Simulation summary

Q: What does r2SCAN give for orthorhombic Cl₃NPr₂ in Ibam, No. 72?
A: The effective mass of electrons is 1.20 m0.

Q: What does r2SCAN give for tetragonal Cr₂Ni₉Sn in P4/mmm, No. 123?
A: The spectral reflectance R(λ) at 450 nm is 59 %, the spectral reflectance R(λ) at 550 nm is 66 %, the spectral reflectance R(λ) at 633 nm is 68 % and the spectral reflectance R(λ) at 650 nm is 68 %.